Computed values

A Pb-on-Al substitution (Pb_{Al}) in Rh-Al compound Rh5Al (space group No. 65) (1 of 6 replaced) was studied in HSE03, where its electronic density of states near the Fermi level (within about 0.4 eV) equals 0.814 states/eV per atom.
Fe substituting for Mn in La2MnPt4Si3 (space group P-4m2) (1 in 4) was studied in r2SCAN meta-GGA (remark: not the ground state), where its electronic density of states near the Fermi level (within about 0.4 eV) equals 0.543 states/eV per atom, its spin polarisation of the electronic states near the Fermi level equals -9.50 %, its net spin magnetic moment per cell equals 15.75 Bohr magnetons and its highest spin magnetic moment among all atomic sites equals 4.038 Bohr magnetons.
Within HSE12s, a neutral vacancy on the O sublattice (V_{O}) in strontium indium oxide (Sr3InO) (space group No. 221) (40-atom host supercell) is found to have an electronic density of states near the Fermi level (within about 0.4 eV) of 0.588 states/eV per atom.
Mg substituting for Pt in L12 MnPt3 (space group Pm-3m) (1 in 24) was studied in HSE06 hybrid DFT, where its electronic density of states near the Fermi level (within about 0.4 eV) equals 0.455 states/eV per atom, its spin polarisation of the electronic states near the Fermi level equals 6.15 % and its highest spin magnetic moment among all atomic sites equals 4.312 Bohr magnetons.
Within GGA-PBEsol, InSn2Te4 (space group I-42d) is found to have an electronic density of states near the Fermi level (within about 0.4 eV) of 0.321 states/eV per atom.
Within GGA-PBEsol, the Fe-Co-Ni compound FeCo7Ni2 (space group No. 156) is found to have an electronic density of states near the Fermi level (within about 0.4 eV) of 1.039 states/eV per atom, a spin polarisation of the electronic states near the Fermi level of -43.37 % and a highest spin magnetic moment among all atomic sites of 2.271 Bohr magnetons.
Within GGA-PBEsol, ordered Hf1.5Zr0.5CS (space group No. 156) is found to have an electronic density of states near the Fermi level (within about 0.4 eV) of 0.199 states/eV per atom.
the Hf-Ti-Ru-Al compound HfTi2Ru4Al (space group No. 47) was studied in DFT-LDA, where its electronic density of states near the Fermi level (within about 0.4 eV) equals 0.401 states/eV per atom.
Hf2Ta2GaSi (space group C2) was studied in DFT-LDA, where its electronic density of states near the Fermi level (within about 0.4 eV) equals 0.481 states/eV per atom.
Within HSE06 hybrid DFT, LaAu3Al3 (space group Pmmn) is found to have an electronic density of states near the Fermi level (within about 0.4 eV) of 0.344 states/eV per atom.
A neutral Zr antisite on the Sc site (Zr_{Sc}) (site 2 of 3) in scandium zirconium phosphide (Sc5ZrP6) (space group No. 12) (36-atom host supercell) was studied in DFT-LDA, where its electronic density of states near the Fermi level (within about 0.4 eV) equals 0.250 states/eV per atom.
A neutral vacancy on the Sn sublattice (V_{Sn}) (site 4 of 4) in ordered Sn0.5Si0.125Ge0.375 (space group No. 25) (32-atom host supercell) was studied in rev-vdW-DF2, where its electronic density of states near the Fermi level (within about 0.4 eV) equals 0.240 states/eV per atom.